1. Be2Sn2P2BiSb (space group P1): DFT-r2SCAN ΔH_mix relative to BeSnPBi (Cc) and BeSnPSb (Cc) 1.179 meV/atom